First-principles data

When Co4IrRu (C2/m) is calculated with HSE06 (remark: doubtful: the cells may be in different spin or electronic states, so their differences needn't come from the stated change), the average DOS within approximately ±0.2 eV of the Fermi level is 0.471 states/eV per atom, the spin polarization near E_F is -42.96 % and the highest spin moment of any atom is 2.233 μB.
We ran LDA on HgPbS2 (Amm2) (at 4 GPa) and found that its average DOS within approximately ±0.2 eV of the Fermi level is 0.213 states/eV per atom and its average v_F is 5.385 10⁵ m/s.
When kotulskite (PdTe) (P63/mmc) is calculated with HSE06, the average DOS within approximately ±0.2 eV of the Fermi level is 0.352 states/eV per atom and the average v_F is 7.317 10⁵ m/s.
We ran r2SCAN on CuNiRh8 (P4/mmm) (at 16 GPa) and found that its average DOS within approximately ±0.2 eV of the Fermi level is 1.210 states/eV per atom.